Computed values

tetragonal Au2Nb [I4/mmm, #139]; PBEsol; resistivity times mean free path, ρλ (in the basal plane) 12.70 10⁻¹⁶ Ω m²; resistivity times mean free path, ρλ (along c) 13.25 10⁻¹⁶ Ω m²
hexagonal RhRu [P-6m2, #187]; r²SCAN; resistivity times mean free path, ρλ (in the basal plane) 4.697 10⁻¹⁶ Ω m²; resistivity times mean free path, ρλ (along c) 5.179 10⁻¹⁶ Ω m²
La3ZnSn2 [P4/mmm]; PBEsol; resistivity times mean free path, ρλ (in the basal plane) 13.88 10⁻¹⁶ Ω m²; resistivity times mean free path, ρλ (along c) 23.26 10⁻¹⁶ Ω m²; Poisson's ratio (Hill average) 0.342; longitudinal speed of sound in a polycrystal 3.317 km/s; transverse speed of sound in a polycrystal 1.625 km/s; elastic Debye temperature 179.9 K
tetragonal SnZn2AuBa [I4mm, #107]; PBEsol; resistivity times mean free path, ρλ (in the basal plane) 14.84 10⁻¹⁶ Ω m²; resistivity times mean free path, ρλ (along c) 17.85 10⁻¹⁶ Ω m²; Poisson's ratio (Hill average) 0.324; longitudinal speed of sound in a polycrystal 3.397 km/s; transverse speed of sound in a polycrystal 1.734 km/s; elastic Debye temperature 202.4 K
rhombohedral Zn2AgBa [R-3m, #166]; r²SCAN; resistivity times mean free path, ρλ (in the basal plane) 12.42 10⁻¹⁶ Ω m²; resistivity times mean free path, ρλ (along c) 21.41 10⁻¹⁶ Ω m²
trigonal Cu2Ir [P-3m1, #164]; BEEF-vdW; resistivity times mean free path, ρλ (in the basal plane) 7.445 10⁻¹⁶ Ω m²; resistivity times mean free path, ρλ (along c) 9.464 10⁻¹⁶ Ω m²
tetragonal SnTa2Mg [P4/mmm, #123], with the lattice vectors of MgZr2Sn; PBEsol; resistivity times mean free path, ρλ (in the basal plane) 20.36 10⁻¹⁶ Ω m²; resistivity times mean free path, ρλ (along c) 13.61 10⁻¹⁶ Ω m²
Zn2AgB [R3m]; r²SCAN; resistivity times mean free path, ρλ (in the basal plane) 8.638 10⁻¹⁶ Ω m²; resistivity times mean free path, ρλ (along c) 13.31 10⁻¹⁶ Ω m²
Ti3In [I4/mmm]; PBEsol; resistivity times mean free path, ρλ (in the basal plane) 11.10 10⁻¹⁶ Ω m²
ScPd2Cu [I4/mmm]; PBEsol; resistivity times mean free path, ρλ (in the basal plane) 17.60 10⁻¹⁶ Ω m²; resistivity times mean free path, ρλ (along c) 9.542 10⁻¹⁶ Ω m²; Poisson's ratio (Hill average) 0.331; longitudinal speed of sound in a polycrystal 5.073 km/s; transverse speed of sound in a polycrystal 2.547 km/s; elastic Debye temperature 346.2 K
rhombohedral V3Ta2Ge [R-3m, #166]; PBEsol; resistivity times mean free path, ρλ (in the basal plane) 11.61 10⁻¹⁶ Ω m²; resistivity times mean free path, ρλ (along c) 11.66 10⁻¹⁶ Ω m²; Poisson's ratio (Hill average) 0.327; longitudinal speed of sound in a polycrystal 5.316 km/s; transverse speed of sound in a polycrystal 2.697 km/s; elastic Debye temperature 367.9 K
hexagonal MoP [P-6m2, #187]; OFR2; resistivity times mean free path, ρλ (in the basal plane) 13.04 10⁻¹⁶ Ω m²; resistivity times mean free path, ρλ (along c) 9.054 10⁻¹⁶ Ω m²
B2 RuAl [Pm-3m], -3.6% uniaxial strain along [001]; TASK; resistivity times mean free path, ρλ (in the basal plane) 5.885 10⁻¹⁶ Ω m²; resistivity times mean free path, ρλ (along c) 5.003 10⁻¹⁶ Ω m²
tetragonal AlAg2MgBa [I-4m2, #119]; PBEsol; resistivity times mean free path, ρλ (in the basal plane) 12.04 10⁻¹⁶ Ω m²; resistivity times mean free path, ρλ (along c) 26.46 10⁻¹⁶ Ω m²; Poisson's ratio (Hill average) 0.365; longitudinal speed of sound in a polycrystal 3.515 km/s; transverse speed of sound in a polycrystal 1.622 km/s; elastic Debye temperature 188.2 K
tetragonal AlMo [P4/nmm, #129]; r²SCAN; resistivity times mean free path, ρλ (in the basal plane) 10.89 10⁻¹⁶ Ω m²; resistivity times mean free path, ρλ (along c) 21.21 10⁻¹⁶ Ω m²
tetragonal GaInTi2 [P4/mmm, #123]; r²SCAN; resistivity times mean free path, ρλ (in the basal plane) 9.788 10⁻¹⁶ Ω m²; resistivity times mean free path, ρλ (along c) 45.46 10⁻¹⁶ Ω m²
CaZr2Pt2 [I4/mmm]; PBEsol; resistivity times mean free path, ρλ (in the basal plane) 23.78 10⁻¹⁶ Ω m²; resistivity times mean free path, ρλ (along c) 16.08 10⁻¹⁶ Ω m²; Poisson's ratio (Hill average) 0.357; longitudinal speed of sound in a polycrystal 4.282 km/s; transverse speed of sound in a polycrystal 2.019 km/s; elastic Debye temperature 239.4 K
α-Ti, -2% axial strain in the [0001] direction; PBEsol; resistivity times mean free path, ρλ (in the basal plane) 11.62 10⁻¹⁶ Ω m²; resistivity times mean free path, ρλ (along c) 10.31 10⁻¹⁶ Ω m²; energy relative to the unstrained cell 2.677 meV/atom; uniaxial stress, positive in tension -3.010 GPa
tetragonal InSr3 [P4/mmm, #123]; r²SCAN; resistivity times mean free path, ρλ (in the basal plane) 23.43 10⁻¹⁶ Ω m²; resistivity times mean free path, ρλ (along c) 16.02 10⁻¹⁶ Ω m²
tetragonal WSc [P4/nmm, #129]; r²SCAN; resistivity times mean free path, ρλ (in the basal plane) 12.98 10⁻¹⁶ Ω m²; resistivity times mean free path, ρλ (along c) 35.36 10⁻¹⁶ Ω m²
tetragonal AgZrHfMg [P4mm, #99]; r²SCAN; resistivity times mean free path, ρλ (in the basal plane) 19.85 10⁻¹⁶ Ω m²; resistivity times mean free path, ρλ (along c) 19.73 10⁻¹⁶ Ω m²
tetragonal CdY4La [P4/mmm, #123]; PBEsol; resistivity times mean free path, ρλ (in the basal plane) 13.38 10⁻¹⁶ Ω m²; resistivity times mean free path, ρλ (along c) 32.98 10⁻¹⁶ Ω m²; Poisson's ratio (Hill average) 0.270; longitudinal speed of sound in a polycrystal 3.619 km/s; transverse speed of sound in a polycrystal 2.032 km/s; elastic Debye temperature 217.3 K
rhombohedral V2C [R-3m, #166]; r²SCAN; resistivity times mean free path, ρλ (in the basal plane) 11.12 10⁻¹⁶ Ω m²; resistivity times mean free path, ρλ (along c) 8.319 10⁻¹⁶ Ω m²
rhombohedral CuLiBaSi [R3m, #160]; r²SCAN; resistivity times mean free path, ρλ (in the basal plane) 21.23 10⁻¹⁶ Ω m²; resistivity times mean free path, ρλ (along c) 43.81 10⁻¹⁶ Ω m²
tetragonal TiHf2C3 [I4/mmm, #139]; PBEsol; resistivity times mean free path, ρλ (in the basal plane) 30.45 10⁻¹⁶ Ω m²; resistivity times mean free path, ρλ (along c) 28.56 10⁻¹⁶ Ω m²; Poisson's ratio (Hill average) 0.202; longitudinal speed of sound in a polycrystal 6.846 km/s; transverse speed of sound in a polycrystal 4.182 km/s; elastic Debye temperature 608.8 K
tetragonal Sn2NiBaGe [I4mm, #107]; PBEsol; resistivity times mean free path, ρλ (in the basal plane) 18.05 10⁻¹⁶ Ω m²; resistivity times mean free path, ρλ (along c) 23.50 10⁻¹⁶ Ω m²; Poisson's ratio (Hill average) 0.250; longitudinal speed of sound in a polycrystal 4.137 km/s; transverse speed of sound in a polycrystal 2.389 km/s; elastic Debye temperature 277.7 K
tetragonal HfY2N3 [I4/mmm, #139]; PBEsol; resistivity times mean free path, ρλ (in the basal plane) 14.61 10⁻¹⁶ Ω m²; resistivity times mean free path, ρλ (along c) 16.41 10⁻¹⁶ Ω m²; Poisson's ratio (Hill average) 0.203; longitudinal speed of sound in a polycrystal 6.902 km/s; transverse speed of sound in a polycrystal 4.215 km/s; elastic Debye temperature 586.6 K
tetragonal CuSr2 [I4/mcm, #140]; PBEsol; resistivity times mean free path, ρλ (in the basal plane) 19.72 10⁻¹⁶ Ω m²; resistivity times mean free path, ρλ (along c) 17.75 10⁻¹⁶ Ω m²; Poisson's ratio (Hill average) 0.288; longitudinal speed of sound in a polycrystal 3.096 km/s; transverse speed of sound in a polycrystal 1.690 km/s; elastic Debye temperature 173.9 K
tetragonal Sn2CuCa3 [P4/mmm, #123]; PBEsol; resistivity times mean free path, ρλ (in the basal plane) 11.51 10⁻¹⁶ Ω m²; resistivity times mean free path, ρλ (along c) 30.06 10⁻¹⁶ Ω m²; Poisson's ratio (Hill average) 0.266; longitudinal speed of sound in a polycrystal 4.025 km/s; transverse speed of sound in a polycrystal 2.271 km/s; elastic Debye temperature 257.2 K
tetragonal IrZr2 [I4/mmm, #139]; PBEsol; resistivity times mean free path, ρλ (in the basal plane) 12.36 10⁻¹⁶ Ω m²; resistivity times mean free path, ρλ (along c) 10.22 10⁻¹⁶ Ω m²
MoGaSb [I4mm]; AM05; resistivity times mean free path, ρλ (in the basal plane) 66.14 10⁻¹⁶ Ω m²; resistivity times mean free path, ρλ (along c) 39.16 10⁻¹⁶ Ω m²
L11 PtCu [R-3m]; WC; resistivity times mean free path, ρλ (in the basal plane) 6.781 10⁻¹⁶ Ω m²; resistivity times mean free path, ρλ (along c) 15.50 10⁻¹⁶ Ω m²